r²SCAN gives WTaC2 (space group R-3m) a computed band gap of 0.0 eV.
HSE06 gives LiCs2SbCl6 (space group Fm-3m) a computed band gap of 3.7 eV.
r²SCAN predicts that Na2Mg5Al18O32F2 (space group R-3m) has a computed band gap of 4.6 eV.
GW (G₀W₀@r²SCAN) predicts that LuTe2 (space group C2/m) (start: r²SCAN) has a computed band gap of 1.1 eV.
r²SCAN gives OsScLaBaSiO3 (space group Pbcm) a computed band gap of 0.0 eV.
HSE06 predicts that FeSi-type RhSi has a computed band gap of 0.0 eV.
HSE06 predicts that WTeSe (space group P31c) has a computed band gap of 1.6 eV.
r²SCAN gives BiCoTi (space group F-43m) a computed band gap of 1.0 eV.
r²SCAN predicts that TaPd9In2 (space group P4/mmm) has a computed band gap of 0.0 eV.
HSE06 gives V2CuO5 (space group P1) a computed band gap of 1.2 eV.
HSE06+D3 predicts that WMo2S14 (space group C2) has a computed band gap of 2.4 eV.
evGW0 predicts that alpha-GaLiO2 (space group R-3m) has a computed band gap of 7.2 eV. Measurements on GaLiO2 (orthorhombic, Pna21) find a band gap of 5.6 eV.
r²SCAN predicts that Sn3Ni20B6 (space group Fm-3m) has a computed band gap of 0.0 eV.
r²SCAN+rVV10 gives TaTlF8 (space group P-1) a computed band gap of 3.3 eV.
HSE06 gives ZrCr2O8 (space group Pmn2_1) a computed band gap of 3.6 eV.
HSE06 predicts that Ga15Ho8Sb (space group P-6m2) (remark: 4f levels left out) has a computed band gap of 0.0 eV.